An As dangling bond (backed by one As, one Ga and one In) with S in place of the As (charge 0; 1.3 Å into the In0.5Ga0.5As from the interface; nearest its centre are S at 0.0 Å, As at 2.4 Å and Ga at 2.5 Å) in a stack of Al2O3 on the As-terminated (001) face of In0.5Ga0.5As was studied in PBEsol on HSE06 geometries (remark: atoms' shifts narrowly missed their lab check; one small model of the interface; the alloy is an ordered stand-in), where its change in initial-state As 3d binding energy caused by the defect at one atom 4.3 Å from its centre equals 0.00 eV and its change in initial-state As 3d binding energy caused by the defect at one atom 4.4 Å from its centre equals 0.02 eV.